| Crystal | Space group | Case | Theory | Remark | Result | expt. |
|---|---|---|---|---|---|---|
| orthorhombic As₂Ga₂InP | Imm2 | - | SCAN | - | hole eff. mass (directional harmonic avg.) 0.126 m_0 | - |
| monoclinic O₄SiSn | P2₁ | - | DFT (PBEsol) | doubtful | hole eff. mass (directional harmonic avg.) 5.186 m_0 | - |
| α-O₃W | P4/nmm | +1.5% uniaxial strain parallel to [001] | DFT (PBEsol) | doubtful | hole eff. mass (directional harmonic avg.) 1.637 m_0 | - |
| tetragonal gallium aluminum phosphide GaAl₂P₃ | I-4m2 | lattice parameters set to GaAl₂As₃ values | DFT (PBE) | - | hole eff. mass (directional harmonic avg.) 0.240 m_0 | - |
| tetragonal CaO₃Ti | I4/mcm | -1% uniaxial strain parallel to [110] | DFT (r2SCAN) | doubtful | hole eff. mass (directional harmonic avg.) 1.862 m_0 | - |
| chalcopyrite BCuS₂ | - | - | DFT (LDA) | - | hole eff. mass (directional harmonic avg.) 0.579 m_0 | - |
| hafnium zirconium sulfide HfZrS₄ | - | nanosheet, +2.4% uniaxial strain along the shortest lattice vector | DFT (PBEsol) | - | hole eff. mass (directional harmonic avg.) 0.242 m_0; E(ε) − E(0) 4.970 meV per atom; 2D uniaxial stress σ (positive in tension) 1.778 N/m | - |
| ZrO2 | P42/nmc | - | GLLB-SC | doubtful | hole eff. mass (directional harmonic avg.) 2.168 m_0 | - |
| 14H-CSi | - | biaxial ε_∥ = -1.5%, (10-10) plane | DFT (PBEsol) | - | hole eff. mass (directional harmonic avg.) 0.704 m_0; E(ε) − E(0) 8.879 meV per atom; average in-plane normal stress (+ tensile, − compressive) -8.596 GPa | unstrained CSi (6H, P63mc): hole mass = 1 m_e |
| tin sulfide SnS₂ | - | nanosheet, both in-plane lattice constants changed by +4.5% | PBEsol+D3(BJ) | doubtful | hole eff. mass (directional harmonic avg.) 1.883 m_0 | - |
| orthorhombic AlAsGaP | Pmm2 | (010) plane strained biaxially by +2.4%, remaining dimensions unchanged | PBE+D3(BJ) | - | hole eff. mass (directional harmonic avg.) 0.205 m_0 | - |
| monoclinic scandium indium oxide ScIn₃O₆ | Cm | - | DFT (r2SCAN) | doubtful: two programs disagree under PBEsol | hole eff. mass (directional harmonic avg.) 2.072 m_0 | - |